First-principles data

[GGA-PBEsol] antifluorite Rh2P, (331)-oriented surface: work function = 4.77 eV
[r²SCAN+rVV10] monoclinic CuNiCoSnS4 (space group P21): magnetic moment per atom = 0.00 μB/atom
[r²SCAN linear response, Monte Carlo] LaCu2O3 (space group Cmmm): linear-response Néel temperature TN = 42 K
[r²SCAN] monoclinic YZrIrO6 (space group P21/c): magnetic moment per atom = 0.00 μB/atom
[r²SCAN+rVV10] orthorhombic SiTeS4 (space group C2221): V/N = 27.4 Å3/atom
[r²SCAN] trigonal V3Mn2C4 (space group P-3m1), (0001)-oriented surface: surface formation energy = 1.64 J/m^2
[r²SCAN+rVV10] trigonal Co5Si10Bi2 (space group P-3m1), non-spin-polarized: V/N = 15.2 Å3/atom
[r²SCAN+U] monoclinic Ni2IrO5 (space group Pc): magnetic moment per atom = 0.25 μB/atom
[r²SCAN+rVV10] ZnCr2ZrSe6 (space group P-3m1): V/N = 21.5 Å3/atom
[r²SCAN+rVV10] monoclinic AuGaTiS4 (space group P21/c): enthalpy of formation = -0.94 eV/atom
[HSE06+D3] CHPNF5 (space group Pnma): enthalpy of formation = -1.73 eV/atom
[r²SCAN+U] Cr3O8 (space group P-3): calculated bandgap = 0.53 eV